Simulation summary

We ran r²SCAN on MgMnTeO6 [P312] (at 8 GPa) (remark: not the ground state) and found that its m_h* (harmonic average over directions) is 2.623 m_e and its largest atomic spin magnetic moment is 2.764 μB.

We ran r2SCAN+D3(BJ) on C8H9NSe [P-1] (pressure: 0.5 GPa) and found that its distance from C to its farthest first-shell neighbor is 1.497 Å and its dilatation ΔV/V is -4.690 %.